Computed values

compound & case & theory & remark & σ$_n$(T = 300 K) for direct multiphonon capture of an electron at a defect of charge +3 [cm²] & σ$_n$(T = 150 K) for direct multiphonon capture of an electron at a defect of charge +3 [cm²] & σ$_n$(T = 450 K) for direct multiphonon capture of an electron at a defect of charge +3 [cm²] & direct multiphonon rate coefficient for electron capture at room temperature into the defect with initial charge q = +3 [cm³/s] & E$_a$ of the electron capture cross section around 300 K, defect initially in charge state +3 [eV] \\
\hline
monoclinic HfO$_2$ & $\mathrm{As_{O}}$, O site type: 3 × Hf at mean 2.08 Å, spin polarization 0 μB at q = +3 and 1 μB at q = +2, metastable minimum used for q = +3 & HSE06 + one-dimensional multiphonon theory & it has rearranged away from the named sites; one charge is never the lowest (negative U); other routes probably dominate; depends on where the coupling is taken; such values missed their lab check badly, and real capture can be far faster & 2e-18 & 1.5e-18 & 4.7e-18 & 1.9e-11 & 0.04 \\